DFT results

Q: What does rev-vdW-DF2 give for Pb2SnCl6 [No. 166] (in the Pb2SnBr6 lattice) (remark: doubtful: a control may not isolate what it is meant to, or may not be quite as described)?
A: The calculated VBM–CBM gap is 2.2 eV.

Q: What does HISS give for CuSn4 [No. 68] (+1% strain applied along the [010] axis)?
A: The volume per atom is 24 Å³/atom.